Calculated properties

## clean TiN(100) surface, reaction RuCpEt(CO)2 → Ru(C5H5)(CO)2* + Et* (RuCpEt(CO)2 = dicarbonyl(cyclopentadienyl)(ethyl)ruthenium) at a full inhibitor layer of acetic acid (bound by AcOH → C2H3O2* + ½ H2; 5.6 per nm²), 1.78 nm² cell, gas at 10 Pa
transition-state theory on r²SCAN+rVV10 results
remark: not checked against measurements; a product has no bond to the surface, and might desorb; an unconfirmed saddle; other bonds change too; with estimated vibrations
common logarithm of the rate coefficient for the reverse process (per second) at 250 °C: 9.2